Simulation summary

According to DFT-r2SCAN, the aluminum-hydrogen pair (Al_Hf–H_i) in baddeleyite-type HfO2 (most stable configuration of each charge state) (remark: not checked against measurements) has a lowest diagonal component of the elastic dipole tensor in its principal axes, for charge state -2 and a Fermi level at the valence band edge (positive if it swells the crystal) of -13.1 eV, a P_2 (principal elastic dipole components ordered P_1 ≤ P_2 ≤ P_3, positive = expansive), q = -2, E_F = E_VBM of 0.7 eV and a highest principal component of the elastic dipole tensor, P_max (charge state -2, Fermi level at the valence band maximum, positive for expansion of the host) of 4.9 eV.

At the PBE0-D3(BJ)//ωB97X-D3(BJ) level, the gas-phase dissociation ZnCpEt → ZnEt + Cp (remark: not checked against measurements) shows a 0 K bond dissociation energy of 2.93 eV.

At the ωB97M-V//ωB97X-D3(BJ) level, the unimolecular decomposition of C4F10 to 2 C2F5 in the gas phase (parent molecule: decafluorobutane) (remark: not checked against measurements) shows a 0 K bond dissociation energy of 3.77 eV.

According to optB88-vdW//r2SCAN+rVV10, the reaction MoOCl4 → MoCl4* + O* on Ru(0001)-(2×2)-O (0.25 ML, hcp sites) (1.01 nm² supercell) (remark: not checked against measurements) has a reaction energy before product desorption, relative to the separated reactants of -2.62 eV.

According to PBE0-D3(BJ)//ωB97X-D3(BJ), the gas-phase ion-pair formation e⁻ + C2H3 → CH2C⁺ + H⁻ + e⁻ (parent molecule: vinyl radical) (remark: not checked against measurements) has a thermodynamic threshold energy at 0 K of 14.12 eV.

At the DFT-PBEsol level, a tungsten substitutional on tantalum in hexagonal TaSi2 (P6_222) (remark: not checked against measurements) shows a relative formation energy of W (most stable site = 0) under extreme Ta-rich conditions, at which a native defect forms at no energy cost of 0.12 eV, a relative formation energy of W (most stable site = 0) under extreme Si-rich conditions, at which a native defect forms at no energy cost of 0.00 eV and a formation energy relative to the most stable W site, at the midpoint of the chemical potential range of 0.00 eV.

At the transition-state theory with Eckart tunneling on PBE0-D3(BJ)//ωB97X-D3(BJ) level, the ligand redistribution IrF6(g) + BCl3(g) → IrClF5(g) + BCl2F(g) (remark: not checked against measurements; strong spin-orbit coupling is left out) shows a log10 of the high-pressure-limit rate constant (cm³ molecule⁻¹ s⁻¹) at 100 °C of -25.9, a log10 of the high-pressure-limit rate constant (cm³ molecule⁻¹ s⁻¹) at 200 °C of -23.3, a log10 of the high-pressure-limit rate constant (cm³ molecule⁻¹ s⁻¹) at 300 °C of -21.6 and a log10 of the high-pressure-limit rate constant (cm³ molecule⁻¹ s⁻¹) at 400 °C of -20.4.

At the optB88-vdW//rev-vdW-DF2 level, AlH(CH3) adsorbed on Al-terminated θ-CuAl2(001) precovered with 2.2 acac per nm² (1.83 nm² cell, acac: acetylacetonate) (remark: the same calculation in rev-vdW-DF2 missed its lab check on clean surfaces; the surface itself rearranges; the layer has a lower arrangement that the search missed) shows a formation energy relative to Al(s) and CH4(g) of -0.49 eV.

At the rev-vdW-DF2 level, CH3C(CH2)(CH3)N adsorbed on Si-terminated tetragonal WSi2(112) shows a shortest C–Si bond length between adsorbate and surface of 1.94 Å, a shortest N–Si bond length between adsorbate and surface of 1.83 Å, a shortest N–W bond length between adsorbate and surface of 2.22 Å, a longest C–C bond in the adsorbed species of 1.55 Å and a C-N bond length of the adsorbed species of 1.54 Å.

At the PBEsol ΔSCF on r2SCAN+rVV10 geometries level, a surface Zr atom (bonded to 6 O, and to Cl of the adsorbate; 1.3 Å below the adsorbate-free surface's top heavy atom; one of 2 alike) beside reacted Cl2 (split into Cl (on O) and Cl (on Zr)) on pristine monoclinic ZrO2(-111) (adsorbed at a surface density of 0.75 × 10¹⁴ per cm²) (remark: its lab check passed, but had no case like this; its calibration, in a metal, may not carry over; other products may be lower; less sure for a transition metal in a compound) shows a BE(Zr 3d5/2) relative to E_vac of the surface prior to adsorption (single-line experimental calibration) of 186.50 eV.

According to TASK, V_In + 2 H near the a-HfO2/a-In3GaZn2O8 interface (in the amorphous In3GaZn2O8, 3.2 Å away from interface 1) (remark: one site in one model; one charge is only metastable; the glass itself may hold the carrier; the same calculation in HSE06 missed its lab check) has a Fermi level above the amorphous In3GaZn2O8 VBM at which charge states 0 and -1 have equal formation energy of -0.29 eV.

At the PBE0-D3(BJ)//ωB97X-D3(BJ) level, CdI2 → CdI + I (gas phase) (remark: not checked against measurements) shows a 0 K bond dissociation energy of 2.87 eV.

At the LAK on r2SCAN geometries level, a Ga atom (bonded to 5 O; 3.94 Å from the defect) at interstitial H (charge -1; as a hydroxyl; nearest metals Ga at 2.4 Å, Zn at 2.6 Å, In at 2.6 Å, Ga at 3.0 Å and Ga at 3.1 Å) in a-InGaZnO4 at a low density of 4.75 g/cm³ (remark: such values missed their lab check; a learned potential made the glass; metals trap two of the electrons, and in HSE06 such forms are almost never as stable as charge +1; includes a lasting rearrangement of the glass) shows a NQCC C_Q for Ga-71 of -8.4 MHz.

At the DFT-PBEsol level, Pca2₁ Hf0.25Zr0.75O2 with 3.12% Ge on the cation sites (cell and ions relaxed to zero stress, single Zr24Hf7GeO64 SQS cell) (remark: not checked against measurements) shows a cell parameter a of 5.260 Å, a unit-cell parameter b of 5.034 Å and a unit-cell parameter c of 5.059 Å.

According to r2SCAN-D4//ωB97X-D3(BJ), the gas-phase ion-pair formation e⁻ + SeEtF → SeF⁻ + C2H5⁺ + e⁻ (remark: not checked against measurements) has a thermodynamic threshold energy at 0 K of 8.63 eV.

At the ωB97M-V/SMD//B3LYP-D4 level, Si–O bond cleavage in Si(OSiH3)F2-OSiH3 (SiO2 cluster model) by two HF molecules in aqueous solution (associative reaction path, 1 M etchant as a preformed complex, 3 added explicit waters) (remark: this method missed its lab check) shows an electronic energy of the exit-channel complex relative to the separated-reactant asymptote of -65.7 kJ mol⁻¹.

At the r2SCAN+rVV10 level, Cr-substituted polar orthorhombic ZrO2 with Cr on 6.25% of cation sites and 1.56% of the O sites vacant to compensate it (zero external stress, one special quasi-random Zr30Cr2O63 cell, domain-wall-free switching with interchange of the spacer and polar layers) (remark: not checked against measurements) shows a ferroelectric switching barrier of 34.9 meV per formula unit, a total energy change on polarization reversal with the dopant configuration frozen of 19.3 meV per formula unit and a ½ΔP on switching, c-axis component of 45.7 μC cm⁻².

According to r2SCAN on r2SCAN+rVV10 geometries, a C atom (bonded to 3 H and Al, and to Ni of the surface; C-Al 2.08 Å, C-surface Ni 2.20 Å) of intact adsorbed AlMe3 on clean NiSi(010) (Pnma setting, b the shortest axis) (adsorbed at a surface density of 0.89 × 10¹⁴ per cm²) (remark: the thin slab distorts; the surface is metastable, as it has a lower form; at best metastable, as a reacted form is lower) has a Bader effective charge of carbon in the ground state of -0.71 e, a Bader charge of C with the core hole (hole charge included) of -1.33 e and a Bader electrons gained by the adsorbate upon core-hole creation (overestimates the charge transfer) of 0.48.

According to rev-vdW-DF2, MoOF2(ads) → MoOF(ads) + F(ads) on the Mo(321) surface (remark: this method puts whole depositions too far uphill) has an energy change of the surface reaction, each species adsorbed on its own of -0.74 eV.

According to rev-vdW-DF2//r2SCAN+rVV10, the removal of one surface atom as TiF4(g) on HF/TiO2(110) (rutile, 7.8 molecules nm⁻² adsorbed on the clean surface) (1.15 nm² surface cell) (remark: not checked against measurements; a rebuilt layer, which a real surface needn't reach; an upper bound; sensitive to the slab's thickness) has an energy required for removal at the least strongly held site found, any ligands being taken from the surface of 1.62 eV.

At the DFT-HSE06 level, La2Au (Pnma) (r2SCAN structure, axes b < a < c) shows a Fermi velocity averaged over the Fermi surface of 4.03 ×10⁵ m/s.

At the a collision-limit estimate on CCSD(T)//PBE0-D3(BJ) level, the gas-phase reaction Mo(iBu)F5 → MoF5 + iBu (remark: not checked against measurements) shows a log10 of an upper bound on the high-pressure rate constant in s⁻¹ at 200 °C of 7.7, a log10 of an upper bound on the high-pressure rate constant in s⁻¹ at 300 °C of 10.0 and a log10 of an upper bound on the high-pressure rate constant in s⁻¹ at 400 °C of 11.6.

According to scalar-relativistic LDA, an isolated system of one neutral beryllium atom and one neutral silver atom (lowest potential curve found, separated-atom asymptote set to zero) (remark: not checked against measurements) has an interaction energy ΔE_int at 0.4 Å of 754.6 eV, an interaction energy ΔE_int at 0.45 Å of 546.3 eV, an interaction energy ΔE_int at 0.5 Å of 406.4 eV, an interaction energy ΔE_int at 0.6 Å of 238.4 eV, an interaction energy ΔE_int at 0.7 Å of 144.4 eV and an interaction energy ΔE_int at 0.8 Å of 86.92 eV.

According to r2SCAN+rVV10, an MFM capacitor at V = 0 (film: Pca21 Hf0.5Zr0.5O2 (001), both electrodes: Ta (110)) (8 cation planes thick, ordered alloy, bcc Ta strained to fit the film, abrupt single-domain model, polarization counted from cubic fluorite, at the interface that the polarization points away from) (remark: not checked against measurements) has an areal number density of film Zr to electrode Ta contacts of 12.6 per nm², a minimum d(Zr–Ta) across the interface (film Zr, electrode Ta) of 3.11 Å and a mean interfacial bond length between film Zr and electrode Ta of 3.41 Å.

At the DFT-r2SCAN level, Dy-substituted polar orthorhombic Hf0.5Zr0.5O2 with Dy on 6.25% of cation sites and 1.56% of the O sites vacant to compensate it (cell and ions relaxed to zero stress, single Hf15Zr15Dy2O63 SQS cell) (remark: not checked against measurements) shows a cell parameter a of 5.281 Å, a unit-cell parameter b of 5.068 Å and a unit-cell parameter c of 5.107 Å.

At the r2SCAN+rVV10 level, H2O adsorbed on a bare RuO2(110) slab (0.85 intact molecules per nm²) (remark: the slab's magnetism is unchecked; the slab's magnetism is probably much exaggerated) shows a shortest bond from adsorbate O to surface Ru of 2.16 Å, a shortest H···O hydrogen-bond distance in O-H···O, adsorbate as donor of 1.80 Å and a largest-magnitude change in O-H bond length on adsorption (signed) of 0.035 Å.

At the r2SCAN+rVV10 level, a lone W adatom on W(110) capped with one pseudomorphic Pt monolayer (remark: the added element's arrangement is assumed) shows a d_min(adatom–Pt) at the saddle point of the lowest-energy hopping path of 2.35 Å, a height above the topmost atom of the clean surface at the saddle point of the lowest-barrier hop of 1.71 Å, a Bader charge at the transition state of the lowest-barrier hop of 0.78 e and a magnitude of the Hirshfeld atomic spin population N↑ − N↓ of the adatom at the easiest hop's saddle point of 0.28 Bohr magnetons.

At the r2SCAN+rVV10 with HSE06 band edges + a hydrogenic model with r2SCAN's band mass level, the sodium interstitial in wurtzite CdS (dopant-favourable growth limit, μ_Na − μ_Na(elemental) = -1.24 eV) (remark: a lower state may be missing; not checked against measurements) shows a formation energy at the VBM for charge state 0 of 0.90 eV.

According to ωB97M-V//ωB97X-D3(BJ), gaseous CH2ClCH2 (remark: not checked against measurements) has an IP_ad (cation rearranges during geometry optimization) of 7.56 eV.

According to ωB97X-D3(BJ), the product complex of the gas-phase silylation Co(acac)2 + SiH4 → Co(SiH3)(acac) + Hacac (quartet; Hacac: acetylacetone (enol), acac: acetylacetonate) has an entropy relative to the separated reactants at 298 K and 1 bar of -112.0 J/(mol K), a q_Hirshfeld (first reactant fragment) of 0.12 e and an integrated spin density on the atoms of reactant 1 of 2.90.

According to r2SCAN+rVV10//rev-vdW-DF2, H transfer from NH3* to hfac* to form Hhfac* and NH2* on the Ir(211) surface (Hhfac: hexafluoroacetylacetone (enol), hfac: hexafluoroacetylacetonate) (remark: not checked against measurements) has an energy change of the surface reaction, each species adsorbed on its own of -0.30 eV.

At the DFT-HSE06 level, the copper interstitial in cubic ordered InAs0.25P0.75 (P-43m) (ordered compound, μ_i set to the pure elements) (remark: a lower state may be missing; not checked against measurements) shows a ΔH_f (E_F = E_VBM + E_g/2) of 0.70 eV, an equilibrium charge state for a mid-gap Fermi level of 1 e and a formation energy at the VBM for charge state +1 of 0.13 eV.